Computed values

amorphous SiO2 with 4.1 OH per nm², etch step (*O)3Si(OH) + HF(g) → (*O)2SiF(OH) + *OH (HF breaking the Si-O back bond, with a neighbouring group of the surface as the proton's relay), at a site where one Si atom starts bonded to O at 1.60, O at 1.63, O at 1.64, O at 1.64 Å, 1.45 nm² cell
functional: r²SCAN+rVV10
remark: not checked against measurements; one patch of a glass that a learned potential made; one site of one small amorphous model; the surface is metastable, as it has a lower form
E_ads of the reactant prior to reaction (more negative = stronger binding): -0.66 eV

F-terminated Si(100)-(2×1), one F per dimer atom, etch step (*Si)SiF3 + H(g) → *Si• + SiHF3(g) (H• breaking the last Si-Si back bond; once the site has reacted with 2 F2), 1.18 nm² cell
functional: HSE06-D3(BJ)//r²SCAN+rVV10 with a ωB97M-V cluster correction
remark: not checked against measurements
E_ads of the reactant prior to reaction (more negative = stronger binding): 0.03 eV
ΔE (separated reactants → separated products): -1.71 eV
reaction energy from the separated reactants to the adsorbed products, before desorption: -2.13 eV
product desorption energy: 0.42 eV